First-principles data

hexagonal gallium mononitride, boron on the gallium site complexed with interstitial nitrogen, charge +1, Cs symmetry, local vibrational mode: the highest of 8, mainly a stretch of N-N; r2SCAN; KE(defect N)/KE(mode): 0.51; fraction of the mode's kinetic energy on one N atom 1.27 Å from the defect N atom: 0.48; angle of the mode eigenvector to the crystallographic c axis at the defect's nitrogen atom: 67 degrees
zinc-blende Si0.5Ge0.5, boron on the germanium site complexed with a silicon-site vacancy, an ordered alloy, charge +1, C3v symmetry, local vibrational mode: the 4th highest of 4, 2-fold degenerate, in a phonon gap; r2SCAN; fraction of the mode's kinetic energy on a Si atom 2.04 Å from the defect's B atom (largest fraction among 3 such atoms): 0.16; 2nd largest fractional contribution to the mode kinetic energy among the 3 Si neighbours 2.04 Å away from the B of the defect: 0.16; fraction of the mode's kinetic energy on a Si atom 2.04 Å from the defect's B atom (3rd largest fraction among 3 such atoms): 0.15; KE(defect B)/KE(mode): 0.11; largest single-atom fractional contribution to the kinetic energy of the mode among 6 nearby germanium atoms: 0.04; mode kinetic energy fraction on the 2nd-largest contributor of 6 nearby Ge atoms: 0.04
α-quartz germanium oxide [P3_121], hafnium on the germanium site complexed with silicon on the germanium site, charge 0, C1 symmetry, local vibrational mode: the 9th highest of 9, in a phonon gap; r2SCAN; mode kinetic energy fraction on the 2nd-largest contributor of 3 nearby Ge atoms: 0.05; modal KE fraction (nearby Ge, 3rd highest value of 3): 0.03
ZB indium monophosphide, beryllium on the indium site complexed with oxygen on the phosphorus site, charge 0, C3v symmetry, local vibrational mode: the 7th highest of 8, 2-fold degenerate, in a phonon gap; r2SCAN; fraction of the mode's kinetic energy on a P atom 2.17 Å from the defect's Be atom (largest fraction among 3 such atoms): 0.22; 2nd largest fractional contribution to the mode kinetic energy among the 3 P neighbours 2.17 Å away from the Be of the defect: 0.21; fraction of the mode's kinetic energy on a P atom 2.17 Å from the defect's Be atom (3rd largest fraction among 3 such atoms): 0.21; KE(defect Be)/KE(mode): 0.11
2H-WSe2 [P63/mmc], Mo on W's site next to interstitial H, 2H polytype, at the measured lattice, charge +1, Cs symmetry, local vibrational mode: the 2nd highest of 3 found about its light atoms; r2SCAN; KE(defect H)/KE(mode): 1; angle of the mode eigenvector to the crystallographic c axis at the defect's hydrogen atom: 90 degrees
theta-aluminium oxide, nitrogen on the oxygen site complexed with an aluminum-site vacancy, charge +4, at a 3-fold site of O, Cs symmetry, local vibrational mode: the 2nd highest of 3; r2SCAN (remark: the structure may be metastable in r2SCAN); KE(defect N)/KE(mode): 0.71; mode kinetic energy fraction on O at 1.25 Å from the defect N atom (higher value of 2 such neighbors): 0.14; mode kinetic energy fraction on O at 1.25 Å from the defect N atom (lower value of 2 such neighbors): 0.12
zinc-blende GaP [F-43m], N on P's site next to O on P's site, charge +1, Cs symmetry, local vibrational mode: the 5th highest of 6; r2SCAN (remark: may lie within the host's longitudinal optical band); KE(defect O)/KE(mode): 0.80; angle of the mode eigenvector to a ⟨110⟩ axis at the defect's oxygen atom: 0 degrees
zinc-blende ZnTe, nitrogen on the tellurium site complexed with a tellurium-site vacancy, charge +1, Cs symmetry, local vibrational mode: the 6th highest of 6 found about its light atoms, mostly of atoms other than the defect's N, in a phonon gap; r2SCAN (remark: the structure may be metastable in r2SCAN; further local modes may be missing); kinetic energy fraction of the mode localized on the larger contributor of the 2 Zn neighbors at 1.99 Å from the defect N: 0.19; lower of the kinetic energy distribution (KED) fractions for the 2 zinc atoms 1.99 Å from the defect's nitrogen: 0.18; mode KE fraction on one Zn (1.93 Å from defect N): 0.07; mode KE fraction on one Zn (2.01 Å from defect N): 0.04; KE(defect N)/KE(mode): 0.02
o-hafnium dioxide [Pca2_1], silicon on the hafnium site complexed with interstitial oxygen, charge +2, at a 3-fold site of O, C1 symmetry, local vibrational mode: the highest of 4, an asymmetric O-O-Si stretch; r2SCAN; squared mass-weighted eigenvector weight on the defect's O having the shorter O-O nearest-neighbor distance: 0.54; fraction of the mode's kinetic energy on one O atom 1.46 Å from the defect O atom: 0.32; KE(defect Si)/KE(mode): 0.08; share of the mode's kinetic energy on the defect's O with the longer distance to its nearest O: 0.02
hexagonal lanthanum(III) oxide, aluminum on the lanthanum site complexed with interstitial hydrogen, charge -1, Cs symmetry, local vibrational mode: the 6th highest of 7, mostly of atoms other than the defect's H and Al; r2SCAN; mode kinetic energy fraction on O at 1.79 Å from the defect Al atom (higher value of 2 such neighbors): 0.29; mode kinetic energy fraction on O at 1.81 Å from the defect's Al: 0.28; mode kinetic energy fraction on O at 1.79 Å from the defect Al atom (lower value of 2 such neighbors): 0.26; mode kinetic energy fraction on O at 1.78 Å from the defect's Al: 0.12; KE(defect Al)/KE(mode): 0.03
zinc-blende gallium(III) antimonide, interstitial hydrogen complexed with interstitial hydrogen, charge 0, C1 but nearly Cs symmetry, local vibrational mode: the 2nd highest of 4, mainly a rattling of the whole H2 molecule; r2SCAN (remark: less sure, as it changed much with one k-point); KE(H)/KE(mode) for one of the defect's two H atoms: 0.55; modal KE fraction on the other defect H: 0.44; angular deviation from ⟨111⟩ of the motion of one atom of the defect's hydrogen pair: 16 degrees
BN [F-43m], interstitial B, charge +1, D2d symmetry, local vibrational mode: the 2nd highest of 2, degenerate; r2SCAN; KE(defect B)/KE(mode): 0.51; mode kinetic energy fraction on N at 1.42 Å from the defect's B: 0.23; mode kinetic energy fraction on N at 1.43 Å from the defect's B: 0.17; angle of the mode eigenvector to a ⟨110⟩ axis at the defect's boron atom: 1 degrees
ordered Hf0.5Zr0.5O2 [Pc], fluorine on the oxygen site complexed with silicon on the hafnium site, polar orthorhombic phase, Hf and Zr in alternate (001) planes, charge +1, at a 3-fold site of O, C1 symmetry, local vibrational mode: the highest of 3; r2SCAN; KE(defect Si)/KE(mode): 0.45; mode kinetic energy fraction on O at 1.62 Å from the defect's Si: 0.36; mode kinetic energy fraction on O at 1.64 Å from the defect's Si: 0.12; mode kinetic energy fraction on O at 1.63 Å from the defect's Si: 0.03
2H-WS2 [P63/mmc], N on S's site, 2H polytype, at the measured lattice, charge -1, C3v symmetry, local vibrational mode: the 2nd highest of 3, 2-fold degenerate; r2SCAN; KE(defect N)/KE(mode): 0.96
tetragonal hafnium(IV) silicate [I4_1/amd], aluminum on the silicon site complexed with an oxygen-site vacancy, charge +1, Cs symmetry, local vibrational mode: the highest of 2, in a phonon gap; r2SCAN; mode kinetic energy fraction on O at 1.71 Å from the defect Al atom (higher value of 2 such neighbors): 0.35; mode kinetic energy fraction on O at 1.71 Å from the defect Al atom (lower value of 2 such neighbors): 0.22; KE(defect Al)/KE(mode): 0.20
zinc-blende gallium monoarsenide, copper on the gallium site complexed with silicon on the gallium site, charge -1, Cs symmetry, local vibrational mode: the highest of 3; r2SCAN; KE(defect Si)/KE(mode): 0.82; mode kinetic energy fraction on As at 2.37 Å from the defect's Si: 0.11; mode kinetic energy fraction on As at 2.40 Å from the defect's Si: 0.04; angle of the mode eigenvector to a ⟨111⟩ axis at the defect's silicon atom: 17 degrees
CuAu-type In0.5Ga0.5As, beryllium on the gallium site, In and Ga in alternate (001) planes (the real alloy is mostly random), charge -1, D2d symmetry, local vibrational mode: the 2nd highest of 2; r2SCAN; KE(defect Be)/KE(mode): 0.93; angle of the mode eigenvector to the crystallographic c axis at the defect's beryllium atom: 1 degrees
beta-trisilicon tetranitride, magnesium on the silicon site complexed with silicon on the nitrogen site, charge -1, C1 symmetry, local vibrational mode: the 5th highest of 6, mostly of atoms other than the defect's Mg, in a phonon gap; r2SCAN (remark: the structure may be metastable in r2SCAN); mode kinetic energy fraction on N at 2.50 Å from the defect's Mg: 0.23; mode KE fraction on one nearby N: 0.20; mode kinetic energy fraction on N at 1.94 Å from the defect's Mg: 0.11; largest single-atom fractional contribution to the kinetic energy of the mode among 3 nearby silicon atoms: 0.10; mode kinetic energy fraction on the 2nd-largest contributor of 3 nearby Si atoms: 0.07; modal KE fraction (nearby Si, 3rd highest value of 3): 0.03
zinc-blende ZnSe [F-43m], Li on Zn's site next to Li on Zn's site, charge 0, Cs symmetry, local vibrational mode: the 2nd highest of 4; r2SCAN; mode kinetic energy fraction on the defect Li with the longer nearest-neighbor Li–Se distance: 0.94; kinetic energy fraction of the mode localized on the larger contributor of the 2 Se neighbors at 2.43 Å from the defect Li: 0.03; lower of the kinetic energy distribution (KED) fractions for the 2 selenium atoms 2.43 Å from the defect's lithium: 0.03; θ from ⟨110⟩ of the displacement of the defect's Li more distant from its nearest Se: 0 degrees
fluorite calcium difluoride, interstitial fluorine complexed with interstitial hydrogen, charge 0, C3v symmetry, local vibrational mode: the 4th highest of 4, mostly of atoms other than the defect's H and F; r2SCAN (remark: may lie within the host's longitudinal optical band); squared mass-weighted eigenvector weight on an F at 2.47 Å from the defect's F, largest of the 4 F atoms at that distance: 0.10; fraction of the mode's kinetic energy on one F atom 2.40 Å from the defect F atom: 0.08; share of the mode's kinetic energy on an F 2.47 Å from the defect's F, the 2nd highest in share of 4 such: 0.08; kinetic-energy fraction of the mode on an F neighbour 2.47 Å from the defect's F (3rd largest among 4 such F atoms): 0.07; share of the mode's kinetic energy (on an F 2.47 Å from the defect's F, the 4th highest in share of 4 such): 0.06; mode KE fraction on one Ca (2.43 Å from defect H): 0.03
wurtzite AlN [P63mc], B on Al's site next to interstitial N, charge -1, Cs symmetry, local vibrational mode: the 3rd highest of 3, in a phonon gap; r2SCAN; mode kinetic energy fraction on N at 1.70 Å from the defect's B: 0.19; mode kinetic energy fraction on N at 1.71 Å from the defect's B: 0.15; KE(defect N)/KE(mode): 0.10; mode kinetic energy fraction on N at 1.65 Å from the defect's B: 0.06; mode kinetic energy fraction on Al at 2.13 Å from the defect's N: 0.02; mode kinetic energy fraction on Al at 2.14 Å from the defect's N: 0.02
zinc-blende aluminium arsenide, carbon on the arsenic site complexed with tellurium on the arsenic site, charge 0, Cs symmetry, local vibrational mode: the 7th highest of 13 found about its light atoms, mostly of atoms other than the defect's C, in a phonon gap; r2SCAN (remark: further local modes may be missing); fraction of the mode's kinetic energy on an Al atom 2.03 Å from the defect's C (largest fraction among 3 such atoms): 0.19; fraction of the mode's kinetic energy on an Al atom 2.03 Å from the defect's C (2nd largest fraction among 3 such atoms): 0.18; mode kinetic energy fraction on Al at 2.03 Å from the defect C atom (3rd highest value among 3 such neighbors): 0.14; mode kinetic energy fraction on Al at 2.00 Å from the defect's C: 0.05
baddeleyite (zirconium oxide), carbon on the oxygen site complexed with germanium on the zirconium site, charge +2, at a 3-fold site of O, C1 symmetry, local vibrational mode: the highest of 2, mainly a stretch of O-C; r2SCAN; KE(defect C)/KE(mode): 0.67; mode kinetic energy fraction on O at 1.27 Å from the defect's C: 0.29; mode kinetic energy fraction on O at 1.29 Å from the defect's C: 0.04
wurtzite zinc monoxide, gallium on the zinc site complexed with nitrogen on the oxygen site, charge 0, Cs symmetry, local vibrational mode: the 3rd highest of 4, mainly a stretch of Zn-N; r2SCAN (remark: may lie within the host's longitudinal optical band); KE(defect N)/KE(mode): 0.75; mode KE fraction on one Zn (1.95 Å from defect N): 0.04; angle of the mode eigenvector to the crystallographic c axis at the defect's nitrogen atom: 17 degrees